{"compound": "AlMe2Cl on clean NiAl(110)", "system": "coverage 1.08 per nm², intact", "method": "rev-vdW-DF2", "shortest bond from adsorbate Al to surface Ni [Å]": 2.51}
{"compound": "AlMe2Cl on the clean (111) surface of nickel", "system": "coverage 1.20 per nm², reacted: split into AlCH3Cl (on Ni) and CH3 (on Ni), 1 Al-C bond opened", "method": "r²SCAN+rVV10", "shortest bond from adsorbate Al to surface Ni [Å]": 2.35, "shortest bond from adsorbate Cl to surface Ni [Å]": 2.37, "shortest bond from adsorbate C to surface Ni [Å]": 2.10}
{"compound": "AlMe2Cl adsorbed on bare NiSi(010), in the setting Pnma, whose b is the shortest axis", "system": "coverage 0.89 per nm², intact", "method": "vdW-DF2", "remark": "the thin slab distorts; the surface is metastable, as it has a lower form; at best metastable, as a reacted form is lower in r2SCAN+rVV10", "shortest bond from adsorbate Al to surface Ni [Å]": 2.54}